Ni1 Ta3 [Pm$\bar{3}$n], Hf$_{\mathrm{Ta}}$, substitution level 1/24 by rVV10 (remark: doubtful: it includes the strain energy of another functional's geometry) -> substitutional energy -0.08 eV
In1 Mg4 Ti1 [Amm2] by SevenNet-l3i5 (machine-learned potential) -> E$_f$ 0.08 eV per atom